Compound	Space group	System	Method	Theoretical bandgap [eV]
MgBe3Ge4P8	C2	(001) plane strained biaxially by -2.25%, remaining dimensions unchanged	PBEsol	0.7
Pt7Ir	Fm-3m	-	HSE06	0.0
Co2Pt2Ni3	R-3m	uniaxial strain ε = -1.2% along [1-100]	r²SCAN	0.0
Ca2CoZnO2S2	P3m1	-	B3PW91	2.8
ordered In0.5Al0.5P0.5Sb0.5	P2_1/m	under biaxial strain of +2% in the (001) plane	HSE12s	0.0
Zn2MnO3	P-3m1	-	PBEsol+DMFT	2.4
MnGaNO	Pca21	on the lattice of ZnGaNO	AK13	0.7
ordered ZrSi0.5Ge0.5	Fm-3m	under an applied pressure of 12 GPa	optB88-vdW	0.0